Computed values

Formula	Symmetry	System	observed	Theory	Remark	Result
W3VSi2C6	P3m1	-	-	HSE06	-	D(E) averaged from about 0.4 eV below to about 0.4 eV above EF 0.356 states/eV per atom
In2GaAl2P5	I-4m2	+0.75% shear strain between [110] and [001]	-	r²SCAN	-	softest optical mode frequency at q = 0 (negative if unstable) 61.69 1/cm; direction-averaged optical dielectric constant 8.588; orientationally averaged refractive index in the long-wavelength limit 2.930
CuHf3N4	Pm-3m	-	-	BEEF-vdW	-	ν (Hill average) 0.264; polycrystalline longitudinal sound velocity 6.015 km s⁻¹; isotropic aggregate VS 3.404 km s⁻¹; Debye temperature from elastic constants 501.4 K
AgLaZnIn2	I-4m2	-	-	HSE06	-	calculated bandgap 0.0 eV
Li2O	P42/mnm	started as P42/mnm	Li2O (Fm-3m): band gap = 8.0 eV (single crystal)	r²SCAN	-	calculated bandgap 4.2 eV
SrCa2LaIr	P4/mmm	-	-	vdW-DF	-	E_form -0.4 eV/atom
TbRu2B2	I4/mmm	uniaxial [110] strain of -1%	-	GGA-PBEsol	-	magnetization M 1.2 Bohr magnetons per atom
K2HgSiS2Se2	C2	-	-	r²SCAN	-	softest optical mode frequency at q = 0 (negative if unstable) 50.38 1/cm; direction-averaged optical dielectric constant 5.285; orientationally averaged refractive index in the long-wavelength limit 2.299
Ag2PbSiTe4	I-42m	-	-	HSE06	-	calculated direct band gap 1.585 eV; direction-averaged hole mass mh (harmonic mean) 0.325 m0
Sr2ScTaO6	R-3	-	-	HSE06	without LO-TO splitting	highest Γ-point phonon frequency 850 1/cm
Pd4Ni	I4/mmm	uniaxial [110] strain of -2%	-	PBEsol+DMFT	-	calculated bandgap 0.0 eV
VRhGa	I4mm	-	-	r²SCAN	-	D_calc 9.130 g/cm3; average nearest-neighbour interatomic distance 2.605 Å; unit-cell edge length a 2.836 Å; cell parameter along the c axis 10.11 Å; Rh-site bond length averaged over the 14 nearest neighbours 2.784 Å